Task: estimate the HISS result for interstitial Ta in monoclinic HfO2 (space group P21/c) (net spin 1 μB at charge +2 and 0 μB at charge +1).
Answer: configuration coordinate displacement ΔQ for the +2/+1 transition 2.49 amu^½ Å and maximum atomic displacement between charge states +2 and +1 0.12 angstrom

Task: estimate the DD-r2SCAN result for an interstitial Ta atom in 4H-SiC (space group P63mc, hexagonal) (spin magnetic moments of 0 and 1 μB in charge states +1 and 0, respectively).
Answer: configuration coordinate displacement ΔQ for the +1/0 transition 3.26 amu^½ Å and maximum atomic displacement between charge states +1 and 0 0.38 angstrom

Task: estimate the DFT (r2SCAN) result for an interstitial H atom next to a substitutional Pd atom in diamond cubic Si (spin magnetic moments of 1 and 0 μB in charge states 0 and -1, respectively) (remark: the spin is unsure).
Answer: configuration coordinate displacement ΔQ for the 0/-1 transition 2.64 amu^½ Å and maximum atomic displacement between charge states 0 and -1 0.76 angstrom